Computed values

We ran AM05 on a (0001)-oriented slab of Fe (about 8 Å thick, with In for the outermost Fe) and found that its WF is 2.60 eV.
We ran r²SCAN+D3(BJ) on In substituting for Si (next to 1 Ge, 4 Si and 5 W) in W3GeSi5 in Fmm2 (1 in 15) (remark: doubtful: it includes the strain energy of another functional's geometry) and found that its substitution energy is 2.29 eV.
When the (101) facet of scheelite-type CaMoO4 (14.2 Å film) is calculated with HSE06, the γ_surf is 0.53 J/m2.
We ran HSE06+D3 on a 2D slab of ZrTeS4 in P2/m (3 layers) and found that its average distance from each atom to its closest neighbor is 2.575 angstrom, its separation of the outermost nuclei along the surface normal is 14.99 angstrom and its mean interlayer distance is 6.031 angstrom.
We ran PET-OMAD-S (machine-learned potential) on Y4GaAu3 in Cm and found that its VRH shear modulus G is 24.92 GPa, its Young's modulus (Voigt–Reuss–Hill average) is 67.58 GPa, its highest zone-center phonon frequency of the computed cell is 185.6 cm-1, its Poisson's ratio (Voigt–Reuss–Hill average) is 0.356, its longitudinal wave speed cL in a polycrystal is 3.486 km/s and its vt (polycrystal) is 1.648 km/s.
When Sc5Co4Ga in P4/mmm is calculated with rev-vdW-DF2, the calculated bandgap is 0.00 eV.
When WMo2Si6 in Fmmm is calculated with SevenNet-0 (machine-learned potential) (remark: without LO-TO splitting), the highest Γ-point phonon frequency is 356 cm-1.
When a Pd substitutional on Ta in rocksalt TaC in Fm-3m (1 in 16) is calculated with r²SCAN-L, the N(E) within ~0.4 eV of EF is 0.378 states/eV per atom.
When a Zn substitutional on Au in Pd2AuIn in P4/mmm (1 in 8) is calculated with LDA, the N(E) within ~0.4 eV of EF is 0.232 states/eV per atom.
When a Bi substitutional on Sn in TiSn3S7Se in R3m (1 in 6) is calculated with HSE03 (remark: doubtful), the calculated maximum gap around the Fermi energy is 0.512 eV, the net spin magnetic moment per cell is 0.000 μ_B and the largest on-site spin moment is 0.000 μ_B.
When Y6Lu2O in Fm-3m is calculated with PBEsol, the E_form is -0.64 eV atom⁻¹.
When a Bi substitutional on Mo (site 1 of 2) in ordered W0.5Mo0.5Se0.5Te1.5 in P3m1 (1 in 6) is calculated with optB88-vdW (remark: doubtful: it includes the strain energy of another functional's geometry), the substitution energy is 3.59 eV.
We ran r2SCAN on the (11-20) surface of SrMg5P4 in P-3m1 (4.2 Å film) and found that its E_vac − E_VBM is 4.48 eV.
We ran revTPSS on the (010) facet of CaWO4 in P2/c (5.8 Å film) (remark: doubtful: it includes the strain energy of another functional's geometry) and found that its γ_surf is 0.32 J/m2.
We ran r2SCAN on the (010) surface of La2PtCuGe4 in Amm2 (8.7 Å film) and found that its N(E) within ~0.2 eV of EF is 0.471 states/eV per atom.
When the (100) facet of Li4CuNCl2 in Immm (7.2 Å film) is calculated with r2SCAN, the average distance from each atom to its closest neighbor is 2.021 angstrom, the film thickness (nucleus to nucleus) is 6.047 angstrom and the shortest interatomic distance d_min is 1.748 angstrom.
We ran r2SCAN on the (010) surface of NaLiTe in Pnma (9.1 Å film) and found that its E_vac − E_VBM is 4.76 eV.
We ran PBEsol on Nb4SbSe8 in F-43m and found that its lowest optical phonon frequency at Γ (imaginary shown as negative) is -70.96 cm-1.
We ran PBEsol+DMFT on YScPd2 in Immm and found that its calculated bandgap is 0.00 eV.
When a neutral Zn vacancy (next to 10 Zn) in YNiZn11 in P-1 (26-atom cell, from the pure elements) is calculated with OFR2 (remark: doubtful: it includes the strain energy of another functional's geometry), the formation energy E_f is 0.80 eV.
When Hf2WTiO8 in Cmm2 is calculated with HSE06 (remark: doubtful: it includes the strain energy of another functional's geometry), the E_form is -2.99 eV atom⁻¹.
We ran HSE06 on Hg substituting for Cu in chalcopyrite CuInSe2 in I-42d (1 in 8) (remark: doubtful: it includes the strain energy of another functional's geometry) and found that its substitution energy is 1.48 eV.
We ran PBEsol on CaIn2Bi in P4/mmm and found that its N(E) within ~0.4 eV of EF is 0.452 states/eV per atom.
We ran PBEsol on TiAuAl in F-43m and found that its compression modulus is 130 GPa.
When the (11-20) facet of CoRhF6 in R-3 (5.0 Å film) is calculated with HSE06, the largest on-site spin moment is 3.129 μ_B.
We ran HSE06 on the (010) facet of Ni3Cu in C2/m (6.2 Å film) (remark: doubtful) and found that its WF is 4.21 eV.
We ran HSE06 on a neutral H interstitial defect in Zr4C3O in Cmmm (32-atom cell) and found that its N(E) within ~0.4 eV of EF is 0.201 states/eV per atom.
We ran HSE06 on a neutral vacancy on the Ga sublattice in La4GaSb in C2/c (24-atom cell, from the pure elements) (remark: doubtful: it includes the strain energy of another functional's geometry) and found that its formation energy E_f is 2.38 eV.
We ran MACE-MPA-0 (machine-learned potential) on a neutral vacancy on the Al sublattice (5-fold site) in BaPtAl6 in P4/mmm (32-atom cell, from the pure elements) and found that its formation energy E_f is 1.20 eV.
We ran PET-OMat-S (machine-learned potential) on a neutral vacancy on the P sublattice in ordered In0.5Al0.5P0.25Sb0.75 in P-4m2 (32-atom cell, from the pure elements) and found that its formation energy E_f is 2.11 eV.
When the (110) facet of MgZrZn2 in P4/mmm (10.9 Å film) is calculated with PBEsol, the WF is 3.87 eV.
When a neutral Ba-on-Sr antisite (12-fold site) in BaSr2Zn in P4mm (32-atom cell, from the pure elements) is calculated with MACE-MPA-0 (machine-learned potential), the formation energy E_f is 0.04 eV.